Crystal, System, Method, Remark, Result
CH₃C(CH₂)CH₃* → CH₃C(CH₂)CH₂* + H* on the Si-terminated Mo₃Si(110) surface, -, optB88-vdW//rev-vdW-DF2, the same calculation in rev-vdW-DF2 missed its lab check, activation barrier from the adsorbed reactant 0.60 eV; energy of the transition state relative to the gas-phase reactant -0.05 eV
the reaction Al(C2H5)F2* → Al(C2H5)F* + F* on Al-terminated γ-TiAl(110), -, r²SCAN+rVV10//rev-vdW-DF2, the same calculation in rev-vdW-DF2 missed its lab check; the slab's lower magnetic state isn't used, activation barrier from the adsorbed reactant 0.71 eV; energy of the transition state relative to the gas-phase reactant -1.55 eV
dissociation of adsorbed cyclo[C(CH)CCCCHCH] into cyclo[C(C)CCCCHCH]* and H* on Ru(10-15), -, RPBE//rev-vdW-DF2, -, activation barrier from the adsorbed reactant 0.57 eV
reaction AlH3(N(CH3)3)* → AlH3* + N(CH3)3* on Ir(111) precovered with 11.6 Al per nm², supercell area of 1.03 nm², optB88-vdW//rev-vdW-DF2, "the same calculation in rev-vdW-DF2 missed its lab check on clean surfaces' barriers; the surface itself rearranges; an adsorbed state may be short-lived; the barrier may be too high, as the path starts above the reactants' lowest state; the saddle has no imaginary mode on a rigid slab; the search may have missed a lower arrangement of the layer", activation barrier from the adsorbed reactant 0.46 eV
decomposition of adsorbed CH₂CHC to adsorbed CHCHC and adsorbed H on silicon-terminated TiSi(210) (indexed with b < c < a), -, rev-vdW-DF2, this method missed its lab check, activation barrier from the adsorbed reactant 0.82 eV
decomposition of adsorbed CH₂CH(CH₂)O to adsorbed CH₂CHO and adsorbed CH₂ on the Mo(110) surface, -, rev-vdW-DF2, this method missed its lab check, activation barrier from the adsorbed reactant 0.45 eV
fragmentation of surface-bound RhCl(CO)₂ into surface-bound RhCl(CO) and CO on the (111) face of rhodium initially covered by 7.9 CO/nm², supercell area of 1.01 nm², r²SCAN+rVV10//rev-vdW-DF2, the same calculation in rev-vdW-DF2 missed its lab check on clean surfaces' barriers; an adsorbed state may be short-lived; the slab's lower magnetic state isn't used, activation barrier from the adsorbed reactant 0.33 eV
dissociation of adsorbed Ti(NH₂)Br₂ into adsorbed Ti(NH₂)Br and Br on the N/Ti-terminated TiN(100) surface, -, rev-vdW-DF2, this method missed its lab check, activation barrier from the adsorbed reactant 0.70 eV
reaction TaCp2* → Ta(Cp)* + (Cp)* on Si-terminated TaSi2(10-12), -, r²SCAN+rVV10//rev-vdW-DF2, "the same calculation in rev-vdW-DF2 missed its lab check; the surface itself rearranges; the barrier may be far too high, as the path may not begin at the reactant's lowest pose", activation barrier from the adsorbed reactant 0.21 eV
the reaction C6H6* → cyclo[CCHCHCHCHCH]* + H* on Si-terminated tetragonal MoSi2(112), -, RPBE//rev-vdW-DF2, "the reactant is unbound in this method, so this means little", activation barrier from the adsorbed reactant 0.88 eV
the reaction Al(CH3)2Cl* → Al(CH3)Cl* + CH3* on Al-terminated θ-CuAl2(001), -, optB88-vdW//rev-vdW-DF2, the same calculation in rev-vdW-DF2 missed its lab check, activation barrier from the adsorbed reactant 0.40 eV; energy of the transition state relative to the gas-phase reactant -0.99 eV
dissociation of adsorbed C₂H₄ into 2 adsorbed CH₂ on the Si-terminated CoSi₂(111) surface, -, optB88-vdW//rev-vdW-DF2, "the same calculation in rev-vdW-DF2 missed its lab check; the barrier may be too low, as DFT didn't follow the whole path", activation barrier from the adsorbed reactant 0.66 eV; energy of the transition state relative to the gas-phase reactant 0.03 eV